Simulation summary

With a calculation of effective masses (r2SCAN on HSE06's structure, without spin-orbit coupling), we obtain for Ba2HgWO6 (I-42m, no. 121) a r²SCAN mean hole effective mass mh* of 4.54 m0, an electron density-of-states effective mass of 0.60 m0, an effective electron mass mn* in the direction of lowest mass of 0.40 m0, an electron effective mass in the heaviest direction of 0.78 m0, an energy separation to the next conduction band at the CBM of 0.39 eV and a DOS effective mass md* for holes of 10.41 m0.
With a calculation of effective masses (r2SCAN on HSE06's structure, without spin-orbit coupling), we obtain for LuAgS2 (I41md) a r²SCAN mean hole effective mass mh* of 0.64 m0, an electron density-of-states effective mass of 0.29 m0, an effective electron mass mn* in the direction of lowest mass of 0.24 m0, an electron effective mass in the heaviest direction of 0.33 m0, an energy separation to the next conduction band at the CBM of 0.49 eV and a DOS effective mass md* for holes of 1.94 m0.